PET-OMat-S (machine-learned potential) gives a (110)-oriented surface of L10 TiGa (9.8 Å film) a surface energy of 1.38 J/m².
DFT (PBEsol) gives a (110)-oriented surface of zinc telluride (13.1 Å film) (remark: doubtful: it includes the strain energy of another functional's geometry) a surface energy of 0.41 J/m². In the lab, it shows a surface energy of 0.56 J/m² ((110) face, fracture energy, fracture experiments).
DFT (PBEsol) gives the (001) surface of Ni3In2Bi2 in C2/m (5.1 Å film) a surface energy of 0.82 J/m².
SevenNet-0+D3(BJ) (machine-learned potential) gives the (001) surface of ZrTiO4 in P2/c (7.6 Å film) a surface energy of 1.20 J/m².
PET-MAD-S 1.6 (machine-learned potential) predicts that a (0001)-oriented surface of β-trisilicon tetranitride (5.9 Å film) has a surface energy of 2.89 J/m². Experimentally, Si3N4 (phase not stated) has a mean surface energy of 1.8 J/m² (powder, clean, not oxidised).
PET-MAD-S 1.6 (machine-learned potential) predicts that a (11-20)-oriented surface of In3P2As in P3m1, No. 156 (4.3 Å film) has a surface energy of 0.55 J/m².
DFT (LDA) gives a (10-10)-oriented surface of WMo2 in P-3m1, No. 164 (11.5 Å film) a surface energy of 3.48 J/m².
DFT (PBE) gives a (001)-oriented surface of B1 lanthanum monoantimonide (9.7 Å film) a surface energy of 0.50 J/m².